{"compound": "β-ZrF4(100)", "system": "reaction Zr* + F* + NH3(g) → Zr(NH2)* + HF(g) at a top Zr atom (originally bonded to 6 F), 1.54 nm² cell", "method": "rev-vdW-DF2//r2SCAN+rVV10", "remark": "not checked against measurements", "ligand uptake energy (negative = exothermic) [eV]": 0.84}
{"compound": "dissociation of adsorbed COOH into adsorbed CO and OH on the Al-terminated RuAl(100) surface", "method": "rev-vdW-DF2", "remark": "this method missed its lab check", "transition-state energy relative to the adsorbed reactant [eV]": 0.56}
{"compound": "lithium metaniobate", "space_group": "R3c", "system": "structure type LiNbO3, tensile axis ∥ [10-1-1], other σij = 0", "method": "r2SCAN", "Nb-O bond length (most elongated bond of this type) under a tensile strain of 10% [Å]": 2.545, "Nb-O bond length (most elongated bond of this type) under a tensile strain of 11.2% [Å]": 2.598, "Nb-O bond length (most elongated bond of this type) under a tensile strain of 12.5% [Å]": 2.650}
{"compound": "gaseous Si(OtBu)", "system": "name: (tert-butoxo)silicon", "method": "binary-encounter-Bethe (BEB) theory on Hartree-Fock orbitals with an ωB97M-V threshold", "remark": "not checked against measurements", "total electron impact ionisation cross-section at 8 eV [Å²]": 0.594, "total electron impact ionisation cross-section at 10 eV [Å²]": 1.15, "total electron impact ionisation cross-section at 12 eV [Å²]": 1.69, "total electron impact ionisation cross-section at 15 eV [Å²]": 2.93, "total electron impact ionisation cross-section at 20 eV [Å²]": 6.11, "total electron impact ionisation cross-section at 30 eV [Å²]": 10.8}
{"compound": "aqueous Ge–Si oxidation reaction between H2O2 and the GeH3–SiH3 molecular cluster model of SiGe", "system": "stepwise oxidation mechanism, 3 additional explicit waters, etchant concentration 1 mol/L", "method": "DLPNO-CCSD(T)/CBS//B3LYP-D4 plus ωB97M-V/SMD solvation", "remark": "this method missed its lab check; ωB97M-V's barriers for Ge and SiGe are far above those from measured etch rates", "Gibbs free energy barrier at 25 °C (largest rise from the reactants or any preceding minimum) [kJ mol⁻¹]": 142.2, "log10 k (Eyring, per bond, k in s⁻¹, 25 °C, 1 M etchant)": -12.1}
{"compound": "reaction Mo((CH3)3CN)2(N(CH3)2)2* → Mo(CH3C(CH2)(CH3)N)((CH3)3CN)(N(CH3)2)2* + H* on Mo(110) precovered with 1.7 N(CH3)2 per nm²", "system": "supercell area of 1.75 nm²", "method": "r2SCAN+rVV10//rev-vdW-DF2", "remark": "the same calculation in rev-vdW-DF2 missed its lab check on clean surfaces' barriers", "transition-state energy relative to the adsorbed reactant [eV]": 0.56, "apparent activation energy relative to the gas-phase reactant [eV]": -4.08, "TS energy shift, covered minus clean surface, gas-referenced [eV]": 0.39}
{"compound": "ZrI3 adsorbed on Si-terminated ZrSi2(021) (axes c < a < b)", "method": "RPBE//rev-vdW-DF2", "remark": "the same calculation in rev-vdW-DF2 missed its lab check", "adsorption energy E_ads (negative = bound) [eV]": -2.30, "ΔEf (vs. Zr(s), HI(g), H2(g)) [eV]": -4.92}
{"compound": "a-InGaZnO (In:Ga:Zn = 10:1:1)", "system": "O atom (bonded to 4 In; 2.99 Å from the defect) (the lower in coupling of 2 such) at interstitial H (charge -1; as H on metal; nearest metals In at 1.8 Å, In at 2.1 Å, Ga at 2.9 Å, In at 3.6 Å and In at 3.7 Å)", "method": "LAK on r2SCAN geometries", "remark": "such values missed their lab check; a learned potential made the glass; usually not the lowest form at this charge", "oxygen-17 quadrupolar coupling C_Q [MHz]": -1.16}
{"compound": "gaseous CuCl(OH2)", "system": "name: aquachlorocopper", "method": "binary-encounter-Bethe (BEB) theory on Hartree-Fock orbitals with an ωB97M-V threshold", "remark": "not checked against measurements; its ionization threshold is unsure; Hartree-Fock's electronic state may differ from DFT's", "total electron impact ionisation cross-section at 10 eV [Å²]": 0.239, "total electron impact ionisation cross-section at 12 eV [Å²]": 0.918, "total electron impact ionisation cross-section at 15 eV [Å²]": 1.97, "total electron impact ionisation cross-section at 20 eV [Å²]": 3.59, "total electron impact ionisation cross-section at 30 eV [Å²]": 5.97, "total electron impact ionisation cross-section at 50 eV [Å²]": 8.22}
{"compound": "a 4-atom Cu cluster on fluorinated α-Al2O3(0001), with 15.3 bridging F per nm²", "system": "lowest form found, unreacted with the surface", "method": "PBEsol", "remark": "the same calculation in r2SCAN+rVV10 missed its lab check", "cluster binding energy per atom vs. separated adatoms on the surface (positive = bound) [eV]": 1.80, "E_(N−1) + E1 − EN (adsorbed clusters and isolated adatom) [eV]": 2.87, "E_form per atom (vs. bulk metal) [eV]": 2.26, "per-atom atomisation energy of the adsorbed cluster into gas-phase atoms, leaving the clean slab [eV]": 1.81, "fragmentation energy, N → 2 + 2 atoms, both fragments adsorbed [eV]": 2.07}
{"compound": "methyl-functionalized amorphous SiO2 (model of SiOCH) with 2.8 Si-CH3/nm² and 1.4 OH/nm²", "system": "bis(cyclopentadienyl)cobalt adsorbed on a full inhibitor layer of acetic acid (bound by AcOH + OH* → C2H3O2* + H2O; 0.7 per nm²), surface cell area 1.45 nm²", "method": "transition-state theory on optB88-vdW//r2SCAN+rVV10", "remark": "not checked against measurements; one patch of a glass that a learned potential made; the slab may have a lower form; with estimated vibrations", "Arrhenius activation energy of molecular desorption at 250 °C [eV]": 0.64, "log10(k_des/s⁻¹) for molecular desorption at 150 °C": 8.6, "log10(k_des/s⁻¹) for molecular desorption at 250 °C": 10.0, "log10(k_des/s⁻¹) for molecular desorption at 350 °C": 11.0}
{"compound": "gaseous RuH(C6H6)I", "method": "ωB97X-D3(BJ)", "electric dipole moment [D]": 6.43}
{"compound": "melt-quenched amorphous InGaZnO4 (quench rate 3 K/ps)", "system": "Zn atom (bonded to 4 O; 3.65 Å from the defect) at interstitial H (charge -1; as a hydroxyl; nearest metals Zn at 2.5 Å, Ga at 2.7 Å, Ga at 2.8 Å, Zn at 2.8 Å and In at 2.9 Å)", "method": "r2SCAN", "remark": "such values missed their lab check; a learned potential made the glass; metals trap two of the electrons, and in HSE06 such forms are almost never as stable as charge +1", "⁶⁷Zn NMR quadrupolar coupling parameter C_Q [MHz]": -11.3, "electric-field-gradient (EFG) asymmetry η": 0.36}
{"compound": "bare NiAl(110)", "system": "surface Al atom (bonded to 6 Ni and 2 Al, and to O of the adsorbate; 0.2 Å above the adsorbate-free surface's top heavy atom) beside intact adsorbed Si(OEt)4, coverage 1.08 per nm²", "method": "RPBE ΔSCF on r2SCAN+rVV10 geometries", "remark": "its lab check passed, but had no case like this; partly dissociated, with a bond stretched by over 18%; its calibration, in a metal, may not carry over", "Al 2p3/2 binding energy (referenced to the Fermi level, calibrated to one measured line) [eV]": 72.92}
{"compound": "anatase TiO2 co-doped with 1 La and 1 P on Ti sites per 8 formula units", "system": "lowest-energy configuration found, zero stress, space group P1", "method": "r2SCAN+rVV10", "remark": "not checked against measurements; the anatase cell is probably only metastable; the anatase cell is partly reconstructed", "effective coordination number (ECN) of lanthanum": 6, "maximum displacement of lanthanum atoms from their ideal sites [Å]": 0.49, "average distance from P to its bonded neighbors [Å]": 1.537, "minimum P bond distance d_min [Å]": 1.515, "effective coordination number (ECN) of phosphorus": 4, "maximum displacement of phosphorus atoms from their ideal sites [Å]": 1.65}
{"compound": "Ir(cyclo[C(CHCH3)CHCHCHCH]) adsorbed on Ir(111)", "method": "optB88-vdW//rev-vdW-DF2", "remark": "the same calculation in rev-vdW-DF2 missed its lab check", "ΔEf (vs. Ir(s), CH4(g), H2(g)) [eV]": 6.43}